DFT results

Formula, Case, Method, Remark, "log10 of the net rate per site in s⁻¹ at 150 °C, ignoring competing reactions", "log10 of the net rate per site in s⁻¹ at 250 °C, ignoring competing reactions", "log10 of the net rate per site in s⁻¹ at 350 °C, ignoring competing reactions"
F-terminated amorphous HfO2 (6.7 F nm⁻²), "reaction HfCl4 → HfCl3* + Cl* at a full inhibitor layer of aniline (bound by aniline → aniline*; 3.3 per nm²), A = 1.19 nm², P = 10 Pa", transition-state theory on r²SCAN+rVV10, "not checked against measurements; a surface atom is drawn up, over an unknown barrier; from a constrained structure, not a true saddle; one patch of a glass that a learned potential made; the product can fall back, so it assumes a further step that takes 1 s; the slab has a lower form; the true top may be higher; with estimated vibrations", -7.0, -8.3, -9.2